{"formula": "Langmuir–Hinshelwood step H₂O* + Cl* → HCl* + OH* on the (0001) surface of Ru precovered with 5.9 Cl per nm²", "case": "in-plane cell area 1.02 nm²", "xc": "r2SCAN+rVV10//rev-vdW-DF2", "remark": "the same calculation in rev-vdW-DF2 missed its lab check on clean surfaces' barriers; the clean surface's value is doubtful", "transition-state energy relative to that on the clean surface, both referenced to the gas phase [eV]": 0.56}
{"formula": "A-type La₂O₃", "case": "defect pair of an Al dopant on a La site and an Al dopant on a La site, charge +1, spin 1/2, about C1 symmetry, nucleus: Al with 4 O at 1.77 to 1.85 Å and 1 Al at 2.65 Å, part of the defect, 3.35 Å from the atom with the most spin", "xc": "r2SCAN on HSE06 geometries", "remark": "the isotropic part lacks core polarization", "²⁷Al isotropic hyperfine coupling constant [MHz]": -2.07, "axial part b of the aluminum-27 hyperfine interaction (A∥ = A_iso + 2b) [MHz]": 0.50}
{"formula": "product complex of the gas-phase protolysis Ru(acac)2(CO)2 + HCl → Ru(acac)Cl(CO)2 + Hacac", "case": "singlet; Hacac: acetylacetone (enol), acac: acetylacetonate", "xc": "ωB97M-V//ωB97X-D3(BJ)", "remark": "not checked against measurements", "relative enthalpy ΔH at 298 K (isolated reactants taken as zero) [kJ mol⁻¹]": -43.7}
{"formula": "polar orthorhombic (Pca21) Hf₀.₇₅Zr₀.₂₅O₂ with Y on 12.5% of the cation sites and compensating vacancies on 3.12% of the O sites", "case": "unstressed, disorder represented by a single Hf₂₁Zr₇Y₄O₆₂ quasirandom cell", "xc": "r2SCAN+rVV10", "volume per cation site [Å³]": 34.03, "mean polar off-site displacement of the anion sublattice from fluorite [Å]": 0.239}
{"formula": "bare bixbyite In2O3(111)", "case": "recoil ejection of O from the surface, recoil of the topmost O atom (3 O-In bonds to the surface) at 25° to the outward normal, random open azimuth, 1.78 nm² supercell at 0 K", "xc": "r2SCAN molecular dynamics", "remark": "not checked against measurements; not converged with the k-mesh", "threshold recoil energy Eth [eV]": 6.83, "minimum recoil energy for ejection over the removal energy at frozen geometry": 1.14}
{"formula": "AlN", "case": "defect pair of a Zn dopant on an Al site and a N vacancy, charge -1, spin 1/2, about Cs symmetry, nucleus: Al with 3 N at 1.88 to 1.91 Å, with the most spin", "xc": "PBEsol on HSE06 geometries", "Voronoi spin population of the atom [electrons]": 0.173}
{"formula": "otherwise hydrogen-terminated Si(110) surface", "case": "band of the symmetric C-H stretch of CH3 bonded to Si (one mode per cell) at the reacting site before the step SiH2CH3* → SiH* + CH4(g) (at two bonded surface atoms (Si-SiH2CH3 and Si-H)), in-plane cell area of 1.3 nm²", "xc": "PBEsol", "remark": "not checked against measurements", "IIR per cell (E ⊥ surface) [km/mol]": 1.5}
{"formula": "intermediate in the aqueous cleavage of the Si-H bond of Si(SiH3)(SnH3)(OH)-H (a cluster model of SiGeSn) by HF2⁻", "case": "3 further explicit waters, etchant at 1 mol/L, associative path; at this point: adduct", "xc": "B3LYP-D4/C-PCM", "r(Si–H_leaving) [Å]": 1.476, "interatomic distance between Si and F in the new bond [Å]": 1.706, "angle θ between the newly formed bond and the bond to the leaving group (LG) [deg]": 98}
{"formula": "Ag diffusion in fcc Ir (bulk)", "xc": "RPBE", "remark": "the same calculation in r2SCAN missed its lab check", "activation enthalpy of diffusion, including any defect formation enthalpy [eV]": 3.78}
{"formula": "V_O–H complex near the o-Hf₀.₅Zr₀.₅O₂(100)/a-Al₂O₃ interface", "case": "0.7 Å from interface 1 on the amorphous Al₂O₃ side", "xc": "HSE06", "remark": "one site in one model; a metastable level; the passivant doesn't stay bonded at the defect; this method missed its lab check", "CTL (+2/+1) relative to the o-Hf₀.₅Zr₀.₅O₂ VBM [eV]": 1.45}
{"formula": "tetragonal SrTiO₃", "case": "defect pair of a La dopant on a Sr site and an O vacancy, q = +3, O site (2 Ti at 1.96 Å, 4 Sr at 2.67–2.85 Å)", "xc": "r2SCAN", "remark": "such values missed their lab check, which had only other elements", "initial-state Ti 2p core-level binding-energy shift relative to the perfect crystal, averaged over 2 atoms 2.5 Å from the defect center [eV]": -0.37, "initial-state Sr 3d core-level shift ΔEB with respect to the perfect crystal for the atom at 3.1 Å from the defect centre [eV]": -0.30, "initial-state Sr 3d core-level shift ΔEB with respect to the perfect crystal for the atom at 3.2 Å from the defect centre [eV]": -0.26, "initial-state Sr 3d core-level shift ΔEB with respect to the perfect crystal for the atom at 5.0 Å from the defect centre [eV]": 0.05}
{"formula": "the aqueous oxidation of the Ge-H bond of GeH3-H by H2O2 with HF", "case": "3 further explicit waters, etchant at 1 mol/L, its parts already together, one-step oxidation", "xc": "ωB97M-V/SMD//B3LYP-D4", "remark": "this method missed its lab check; B3LYP-D4 and ωB97M-V disagree, so the saddle may be misplaced; probably too high, as this functional overestimates saddles with a long O-O bond; ωB97M-V's barriers for Ge and SiGe are far above those from measured etch rates", "gas-phase electronic contribution to ΔG‡ at 25 °C [kJ mol⁻¹]": 140.6, "implicit solvation term in ΔG‡ (25 °C) [kJ mol⁻¹]": -12.7, "ZPE part of the Gibbs barrier (25 °C) [kJ mol⁻¹]": -10.9, "thermal enthalpy contribution to the Gibbs free energy of activation at 25 °C [kJ mol⁻¹]": 1.8, "entropy term (-TΔS) of the free energy barrier at 25 °C [kJ mol⁻¹]": 35.5}
{"formula": "zinc-blende ZnS(110), one H₂S per top Zn site, one third split into SH and H", "case": "reaction S-H* + ZnEt2 → S-ZnEt* + C2H6 (first ligand exchange), A = 1.22 nm² per surface cell", "xc": "transition-state theory on HSE06-D3(BJ)//r2SCAN+rVV10", "remark": "r2SCAN+rVV10 missed its lab check on barriers; the reference surface relaxed to a lower form", "log k (base 10, s⁻¹) referenced to the adsorbed state, T = 100 °C": 9.0, "log k (base 10, s⁻¹) referenced to the adsorbed state, T = 200 °C": 9.7, "log k (base 10, s⁻¹) referenced to the adsorbed state, T = 300 °C": 10.1, "log k (base 10, s⁻¹) referenced to the adsorbed state, T = 400 °C": 10.4}
{"formula": "baddeleyite (ZrO₂)", "case": "defect pair of an Y dopant on a Zr site and H at an interstitial site, charge -1, spin 1/2, about C1 symmetry, nucleus: H with 1 O at 0.98 Å and 1 Zr at 2.35 Å, part of the defect, 2.35 Å from the atom with the most spin", "xc": "HSE06", "remark": "this charge is never the stable one", "eigenvalue of A(¹H) closest to zero [MHz]": 4.66, "middle principal ¹H HFC value by magnitude [MHz]": 5.64, "¹H principal hyperfine coupling constant (largest in magnitude) [MHz]": 12.5}
{"formula": "a-ZrO₂/a-Al₂O₃ stack", "case": "O atom (bonded to 3 Al at 1.80 to 1.95 Å and 1 Zr at 2.49 Å; 2.2 Å from the defect's centre; 1.8 Å into the amorphous Al2O3 from the interface) at an O vacancy (charge 0; 3.0 Å into the amorphous Al2O3 from the interface) in a stack", "xc": "PBEsol ΔSCF on HSE06 geometries", "remark": "atoms' shifts narrowly missed their lab check; one small model of the interface; includes this model's interface dipole", "O 1s binding energy shift relative to the average inside the defect-free amorphous ZrO₂ [eV]": 0.55, "O 1s ΔBE (initial-state part, ref. mean BE inside a-ZrO₂ without the defect) [eV]": -0.10, "final-state term in ΔEB(O 1s), taking the interior mean of the defect-free amorphous ZrO₂ as zero [eV]": 0.65}
{"formula": "O_i near the HfO₂/GaN(0001) interface", "case": "3.3 Å into the GaN from interface 1, the Ga face, (0001), of GaN against HfO2, bonded to 4 Ga at charge +2, bonded to 2 Ga + 1 N at charge 0, Fermi level at the VBM of GaN, against O2 molecules", "xc": "HSE06", "remark": "one site in one model; not checked against measurements", "E^f (q = 0) [eV]": 1.76}